Computed values

Formula, Space group, Functional, Largest lasting moment of a d shell in the paramagnet [μB], Largest instantaneous moment of a d shell [μB], Mass enhancement of the quasiparticles
Hf5Mn4Fe, P4/mmm, PBEsol+DMFT, 1.478, 2.410, 2.333